* MgLi$_2$GeTe$_4$ (space group I$\bar{4}$, #82): DFT-HSE06 E$_{form}$ -0.73 eV/atom
* SnGeC$_4$ (space group P$\bar{3}$m1, #164): DFT-HSE06 (remark: doubtful: it includes the strain energy of another functional's geometry) E$_{form}$ 0.74 eV/atom
* Co$_2$PtSc (space group P4/mmm, #123): DFT-HSE06 E$_{form}$ -0.71 eV/atom
* In$_6$AuNi$_2$Pd (space group Pm, #6): SevenNet-0 (machine-learned potential) E$_{form}$ -0.23 eV/atom
* Al$_4$Ir$_2$Mn (space group R$\bar{3}$m, #166): SOGGA E$_{form}$ -0.66 eV/atom
* Pd$_3$Co$_7$Fe$_2$ (space group Cm, #8): SevenNet-0 (machine-learned potential) (remark: doubtful: it relaxed to a cell whose proportions differ from the given one's by over 8%) E$_{form}$ 0.03 eV/atom
* PbS$_2$ (lead(IV) sulfide) (space group I4/mcm, #140): DFT-r2SCAN E$_{form}$ -0.42 eV/atom
* In$_2$Se (indium(I) selenide) (space group Pnnm, #58): DFT-HSE06 (remark: doubtful: it includes the strain energy of another functional's geometry) E$_{form}$ -0.28 eV/atom
* SnCuSb (space group I4mm, #107): RPA@r2SCAN E$_{form}$ 0.16 eV/atom
* SnPdCuAu (space group Ama2, #40): DFT-PBEsol E$_{form}$ -0.23 eV/atom
* Ti2Al2WRu3 (space group P4mm): RPA@r2SCAN E$_{form}$ -0.48 eV/atom
* Au$_2$GeSe$_3$ (space group Imm2, #44): DFT (LDA) (remark: doubtful: it includes the strain energy of another functional's geometry) E$_{form}$ 0.00 eV/atom
* Ag$_{14}$RhCo (space group Cmmm, #65): DFT-r2SCAN (remark: doubtful: it includes the strain energy of another functional's geometry) E$_{form}$ 0.12 eV/atom
* V$_2$NbZrN$_4$ (space group P4/mmm, #123): DFT-r2SCAN E$_{form}$ -1.39 eV/atom
* Mg$_2$Pb$_3$GeSn$_2$S$_8$ (space group C2/m, #12): DFT-r2SCAN E$_{form}$ -0.71 eV/atom
* Hg$_3$S$_2$Se (space group P$\bar{4}$m2, #115), P$\bar{4}$m2 ordering, 22% unlike pairs: SG4 E$_{form}$ -0.14 eV/atom